Si2SO3 (Cc, #9), ordered P1 structure with 54% unlike-atom pairs by r2SCAN → volume 16 Å³ per atom
Cu3BrI2 (Imm2) by PBEsol → electron effective mass 0.14 electron masses
Mn4Co3Ni (I4/mmm) by PBEsol → density of states within about 0.2 eV of the Fermi level 0.868 states/eV per atom, spin polarisation near the Fermi level 61.53 %, largest spin moment on one atom 2.986 μB, magnetocrystalline anisotropy (positive for an easy axis) 0.000 meV/atom, magnetocrystalline anisotropy per volume (positive for an easy axis) -0.003 MJ/m³, orbital moment of the most magnetic element 0.011 μB
Mo2S2SeTe, nanosheet, isotropic in-plane strain of +0.8% by GW (G₀W₀@r2SCAN) → share of 589 nm light that the free film absorbs 1.607 %, share of 193 nm light that the free film absorbs 15.11 %